Simulation summary

With AM05, we obtain for the copper manganese oxide CuMnO2 [P-1] a net magnetization of 0.0 μ_B/atom.

With SevenNet-l3i5 (machine-learned potential), we obtain for intermetallic CuCoAl2 [P4/mmm] a cell volume per atom of 12 A^3/atom.

With PET-OMAD-S (machine-learned potential), we obtain for intermetallic Sr2Zn3Al5 [P-4m2] a cell volume per atom of 21 A^3/atom.

With PBEsol+D3(BJ), we obtain for AgSn [Pm-3m] a density of states within about 0.2 eV of the Fermi energy of 0.366 states/eV per atom and a Fermi velocity averaged over the Fermi surface of 11.79 10⁵ m/s.

Calculations on NbZrSTe3 [P3m1] with rVV10 yield an elastic stiffness c33 of 45.69 GPa, an elastic stiffness c44 of 14.22 GPa and a Hill-averaged Poisson ratio of 0.252.

Calculations on Ni8As2P [C2/m] (-1.6% biaxial strain in the (001) plane) with SOGGA yield a density of states within about 0.4 eV of the Fermi energy of 0.569 states/eV per atom.

With rVV10, we obtain for Pb2H4O2SSe [Pc] a cell volume per atom of 18 A^3/atom.

Calculations on Sr3NiN2O [P4/mmm] with M06-SX yield a net magnetization of 0.0 μ_B/atom.

With hybrid DFT (HSE06), we obtain for CsKCu2C4 [P4/mmm] (+0.5% biaxial strain in the (001) plane) a cell volume per atom of 27 A^3/atom.

Calculations on MgAg2TeSe4 [Cmmm] with DFT (r2SCAN) yield a cell volume per atom of 22 A^3/atom.

With rVV10, we obtain for C10H8Br2Fe [P21] (at 4 GPa) a calculated E_gap of 2.6 eV.

With hybrid DFT (HSE06), we obtain for intermetallic Ir5Sn2 [P4/mmm] (remark: without LO-TO splitting) a highest-frequency Γ mode without LO–TO splitting of 223 cm^-1.

With DFT (r2SCAN), we obtain for the ruthenium nitride Ru2N [I41/amd] a cell volume per atom of 11 A^3/atom.

With DFT-PBEsol, we obtain for intermetallic Co3Ni7 [Amm2] (+2% uniaxial strain along [100], other dimensions held) a net magnetization of 1.0 μ_B/atom.

With MACE-MPA-0 (machine-learned potential), we obtain for intermetallic YbRuIn2 [Cmcm] a K0 of 53 GPa.

With PET-OMat-S (machine-learned potential), we obtain for intermetallic Mn3Fe2Co [Pm] a lowest zone-center optical phonon frequency (negative if imaginary) of 60.03 cm^-1.

With Stillinger-Weber (force field), we obtain for Cd7HgS6Se2 [P3m1] an elastic stiffness c44 of 33.21 GPa, a Hill-averaged Poisson ratio of 0.245, a longitudinal sound speed in the polycrystalline material of 4.451 km/s, a shear sound speed (polycrystalline) of 2.586 km/s and a Debye temperature from elastic constants of 289.9 K.

Calculations on Ti2MoS2Se4 [P3m1] with hybrid DFT (HSE06) (remark: doubtful: it includes the strain energy of another functional's geometry) yield a formation energy per atom of -1.0 eV/atom.

With r²SCAN+SOC, we obtain for intermetallic ZrRhPdCo [Pmmm] a density of states within about 0.2 eV of the Fermi energy of 0.416 states/eV per atom, a highest spin magnetic moment among all atomic sites of 1.781 μB and a maximum absolute m_orb over all atomic sites of 0.067 μB.

Calculations on V4WC4N [R-3m] with SevenNet-0 (machine-learned potential) yield a cell volume per atom of 9 A^3/atom.

Calculations on the zirconium niobium chromium nitride ZrNb3CrN5 [R3m] with DFT-PBEsol yield a cell volume per atom of 10 A^3/atom.

Calculations on NaLiInGaS4 [C2] with DFT-PBEsol yield an electron effective mass of 0.30 m₀.

With DFT (r2SCAN), we obtain for RuCo7 [P-6m2] a formation energy per atom of 0.1 eV/atom.

With evGW0@PBEsol, we obtain for the calcium tin telluride Ca2SnTe3 [P-3m1] a calculated smallest valence-to-conduction band gap at the same k-point of 1.946 eV.